{"formula": "B32 NaIn", "xc": "PBE+D3(BJ)", "energy of formation [eV per atom]": -0.2}
{"formula": "TaVS₂", "sg": "R3̄m", "xc": "DFT-PBE", "remark": "doubtful: it includes the strain energy of another functional's geometry", "energy of formation [eV per atom]": -0.5}
{"formula": "ordered W₀.₅Mo₀.₅PI", "sg": "P6̄m2", "xc": "DFT (LDA)", "remark": "doubtful: it includes the strain energy of another functional's geometry", "energy of formation [eV per atom]": 0.0}
{"formula": "ordered Sn₀.₁₂₅Ge₀.₁₂₅Si₀.₇₅", "sg": "R3m", "xc": "PET-OMAD-S (machine-learned potential)", "energy of formation [eV per atom]": 0.1}
{"formula": "NaAuS2", "sg": "I41/amd", "xc": "DFT-PBE", "remark": "doubtful: it includes the strain energy of another functional's geometry", "energy of formation [eV per atom]": -0.4}
{"formula": "LuLaTa₂O₈", "sg": "P2", "xc": "MACE-MPA-0 (machine-learned potential)", "energy of formation [eV per atom]": -3.4}
{"formula": "Ir₃Si", "sg": "Pm3̄m", "experiment": "Ir3Si (I4/mcm): formation enthalpy = -36.7 kcal/mol (298 K)", "xc": "SevenNet-l3i5 (machine-learned potential)", "energy of formation [eV per atom]": -0.2}
{"formula": "ordered Sb₂S₁.₅Te₁.₅", "sg": "R3m", "xc": "revPBE+D3(BJ)", "remark": "doubtful: it includes the strain energy of another functional's geometry", "energy of formation [eV per atom]": -0.3}
{"formula": "zinc-blende gallium antimonide", "experiment": "formation enthalpy = -44 kJ/mol (zincblende, 298 K)", "xc": "WC", "energy of formation [eV per atom]": -0.1}
{"formula": "ordered In₀.₅Ga₀.₅AlO₃", "sg": "R3", "xc": "DFT-PBE", "energy of formation [eV per atom]": -2.3}
{"formula": "GaTaCGe", "sg": "P3m1", "xc": "DFT-PBEsol", "remark": "doubtful: it includes the strain energy of another functional's geometry", "energy of formation [eV per atom]": 0.3}
{"formula": "Fe3Co2Pd7", "sg": "P-4m2", "xc": "MACE-MPA-0 (machine-learned potential)", "energy of formation [eV per atom]": 0.0}
{"formula": "LuCrAsS", "sg": "P4/nmm", "xc": "DFT-PBEsol", "energy of formation [eV per atom]": -0.9}
{"formula": "Pb2ZrTiO6", "sg": "P21/c", "xc": "DFT-PBE", "remark": "doubtful: it includes the strain energy of another functional's geometry", "energy of formation [eV per atom]": -2.4}
{"formula": "Pb3HfTi2O9", "sg": "Cmmm", "xc": "DFT (r2SCAN)", "energy of formation [eV per atom]": -2.6}
{"formula": "NiFe", "sg": "R3̄m", "xc": "DFT-PBEsol", "energy of formation [eV per atom]": 0.0}
{"formula": "Ga₂B₃N₃Sb₂", "sg": "Cm", "xc": "DFT-PBE", "energy of formation [eV per atom]": 0.1}
{"formula": "Ba₂TiRuO₆", "sg": "P4/mmm", "xc": "DFT (r2SCAN)", "remark": "doubtful", "energy of formation [eV per atom]": -2.7}
{"formula": "Re4S3Se5", "sg": "P3m1", "xc": "PBE+D3(BJ)", "energy of formation [eV per atom]": -0.2}
{"formula": "PbPd₃Te₄", "sg": "Pmmm", "xc": "LAK", "remark": "doubtful: it includes the strain energy of another functional's geometry", "energy of formation [eV per atom]": -0.2}
{"formula": "Co₄PtGe", "sg": "P6̄m2", "xc": "DFT (LDA)", "remark": "doubtful: it includes the strain energy of another functional's geometry", "energy of formation [eV per atom]": 0.0}
{"formula": "ordered Ba₀.₅Ca₀.₅TiO₃", "sg": "I4̄2m", "xc": "SevenNet-0 (machine-learned potential)", "energy of formation [eV per atom]": -3.1}
{"formula": "PtPdGeSi", "sg": "Pm", "xc": "DFT (r2SCAN)", "remark": "doubtful: it includes the strain energy of another functional's geometry", "energy of formation [eV per atom]": -0.5}
{"formula": "ErCuSn", "sg": "F-43m", "xc": "SevenNet-0 (machine-learned potential)", "energy of formation [eV per atom]": -0.6}